Calculated properties

At the DD-PBE0 on HSE06 geometries level, Hf on Al's site next to Li on Al's site in wurtzite AlN (P63mc) (charge 0, spin 1/2, about C1 symmetry, nucleus: Hf with 5 N at 1.97 to 2.81 Å, part of the defect, 4.45 Å from the atom with the most spin) shows an atomic spin population (Voronoi partitioning) of 0.001 electrons. According to r2SCAN on HSE06 geometries, a N-on-O substitution next to an Y-on-Hf substitution in monoclinic hafnia (charge -1, spin 1/2, on the O site with 4 Hf at a mean 2.20 Å, about C1 symmetry, nucleus: Y with 6 O at 2.14 to 2.32 Å and 1 N at 2.45 Å, part of the defect, 2.45 Å from the atom with the most spin) (remark: this charge is never the stable one; the isotropic part lacks core polarization) has a ⁸⁹Y isotropic hyperfine coupling constant of -16.1 MHz and an Y-89 axial HFCC b (A∥ = a_iso + 2b) of -6.35 MHz. According to PBEsol, the band of the O-H stretch of hydrogen-bonded OH bonded to Si (the lower in wavenumber of 2 such; one mode per cell) at the reacting site after the step Si-O-H* + HfCl4 → Si-O-HfCl3* + HCl (earlier: SiCl4 binds at O-H and loses Cl as HCl, then H2O replaces the grafted group's Cl with OH, releasing HCl (three times)) on SiO2(101) (α-cristobalite, 4.9 single silanols/nm²) (simulation cell of 1.6 nm²) (remark: not checked against measurements; the product may have lower forms) has an out-of-plane IR intensity per cell of 23 km/mol. At the LDA level, two parallel MoSi2N4 layers sliding from AbBcBbA BcCaCcB to AbBcBbA CaAbAaC registry (under +2% biaxial strain, stacking listed bottom to top, anions in uppercase) (remark: not checked against measurements) shows a shear domain wall energy (Frenkel-Kontorova model) of 1.531 eV/nm, a tensile DW energy (FK model) of 2.529 eV/nm and a width of a tensile domain wall in the Frenkel–Kontorova model of 11.73 nm. According to HISS, a regular Hf-O bond near the interface of HfO2 on Si(001) (1.7 Å into the amorphous HfO2 from interface 1, the upper (001) face of Si against HfO2, total charge 0, reaction: among the atoms of Hf-O + H2O, a step that breaks Si-O, Hf-O and O-H and forms Si-O, Si-O and O-H) (remark: one path at one site in one model; not checked against measurements) has a total-energy change from initial to final state of 1.55 eV. At the transition-state theory with Eckart tunneling on CCSD(T)//ωB97X-D3(BJ) level, the gas-phase formation of TaBrF4 and BBr2F from TaF5 and BBr3 via ligand exchange (remark: not checked against measurements; part of the path wasn't followed, so the barrier may be higher; overstated, as the saddle lies below the reactants; its basis overbinds saddles with such heavy atoms, so the barrier is probably too low) shows a common logarithm of the high-pressure limiting rate coefficient in cm³ molecule⁻¹ s⁻¹ at 100 °C of -13.6, a common logarithm of the high-pressure limiting rate coefficient in cm³ molecule⁻¹ s⁻¹ at 200 °C of -13.8, a common logarithm of the high-pressure limiting rate coefficient in cm³ molecule⁻¹ s⁻¹ at 300 °C of -14.0 and a common logarithm of the high-pressure limiting rate coefficient in cm³ molecule⁻¹ s⁻¹ at 400 °C of -14.1. According to RPBE//rev-vdW-DF2, the decomposition of adsorbed Al(Me-amd)I2 into adsorbed Al(Me-amd)I and one iodine adatom on the Al/Ir-terminated (110) surface of IrAl (Me-amd: N,N'-dimethylacetamidinate) (remark: the barrier may be too low, as DFT didn't follow the whole path) has a transition-state energy relative to the gas-phase reactant of -0.41 eV. According to PBEsol, a-Ru30Al45C25 (melt-and-quench method) (remark: some light atoms bonded to each other; not fully relaxed; a learned potential made the glass) has a min. C–C NN distance of 1.29 angstrom, a smallest distance between carbon and ruthenium atoms of 1.88 angstrom, a smallest distance between carbon and aluminum atoms of 1.91 angstrom, a min. Ru–Ru NN distance of 2.62 angstrom, a smallest distance between ruthenium and aluminum atoms of 2.36 angstrom and a min. Al–Al NN distance of 2.49 angstrom. At the r2SCAN level, InAlP2 (space group P-4m2) in which Ge replaces 6.25% of the In atoms (6.8×10²⁰ cm⁻³) (ordered-alloy model without spin-orbit coupling, periodic arrangement of neutral dopant atoms, undoped bulk r2SCAN cell dimensions) (remark: not checked against measurements; other states lie between the host-like edges) shows a computed change in the gap between the host-like VBM and CBM on doping of -0.021 eV. At the r2SCAN on r2SCAN+rVV10 geometries level, a surface F atom (bonded to Si, and to Al of the adsorbate; level with the adsorbate-free surface's top heavy atom) beside intact adsorbed AlMe3 on β-phase Si3N4(0001) with F and NH densities of 6.0 and 6.0 per nm² (coverage = 0.67/nm2) (remark: at best metastable, as a reacted form is lower) shows a net Bader charge of the fluorine atom in the ground state of -0.91 e and a QTAIM charge of F in the presence of the core hole, including the hole's charge of -0.10 e. According to r2SCAN+rVV10//PBE0-D3(BJ), the gas-phase reaction CH3CH2NH2 → C2H4 + NH3 has an enthalpy change for the reaction at 298 K of 68.9 kJ/mol. According to G0W0@ωB97X-D3(BJ)//ωB97X-D3(BJ), gaseous In(OEt)3 (name: triethoxoindium) (remark: not checked against measurements) has a binding energy of occupied level 8 counted down from the HOMO, degenerate levels counted once of 14.7 eV, a binding energy of occupied level 9 counted down from the HOMO, degenerate levels counted once of 15.3 eV, a binding energy of occupied level 10 counted down from the HOMO, degenerate levels counted once of 16.1 eV, a binding energy of occupied level 11 counted down from the HOMO, degenerate levels counted once of 16.3 eV, a binding energy of occupied level 12 counted down from the HOMO, degenerate levels counted once of 19.9 eV and a binding energy of occupied level 13 counted down from the HOMO, degenerate levels counted once of 20.2 eV. At the r2SCAN+rVV10 level, a Ge adatom on Mo(211) (remark: the slab's magnetism may be an artefact) shows a shortest interatomic distance to Mo at the equilibrium adsorption site (lowest in energy) of 2.57 angstrom, a Δz from the clean surface's topmost atom, at the most stable binding site of 1.18 angstrom, a q_Bader at the most stable adsorption site of -0.57 e and an adatom local spin magnetic moment, magnitude, by Hirshfeld analysis at the energetically most favorable site of 0.00 μ_B. According to r2SCAN+rVV10//rev-vdW-DF2, surface Al(CH3)2Cl splitting into Al(CH3)Cl and CH3, all adsorbed, on Al/Ni-terminated NiAl(110) precovered with 7.5 CH3 per nm² (A = 0.94 nm²) (remark: the same calculation in rev-vdW-DF2 missed its lab check on clean surfaces' barriers; the layer has a lower arrangement that the search missed; the barrier may be far too high, as the path may not begin at the reactant's lowest pose; the saddle has no imaginary mode on a rigid slab; the layer rearranges into a higher form than its reference, and a lower one may exist) has a transition-state energy relative to the gas-phase reactant of 0.44 eV. According to HISS, a regular Si-Si bond with added F near the interface of SiO2 on Si0.5Ge0.5(001) strained to Si (1.6 Å into the Si0.5Ge0.5 from interface 1) (remark: one site in one model; not checked against measurements) has a ΔE(passivation) with F2 molecules as the source or sink of atoms, for εF at midgap in Si0.5Ge0.5 (negative values exothermic) of -3.15 eV and a passivation energy ΔE_pass with HF as precursor and 1/2 H2 as by-product (negative = exothermic), EF at midgap of Si0.5Ge0.5 of -0.11 eV. At the r2SCAN level, Sn-substituted α-Ga2O3 (R-3c, 1.56% Sn on the Ga site, 6.5×10²⁰ cm⁻³) (neutral dopants arranged periodically, fixed undoped r2SCAN cell, without spin-orbit interaction) (remark: not checked against measurements) shows a free-electron-to-donor ratio n/ND of 1.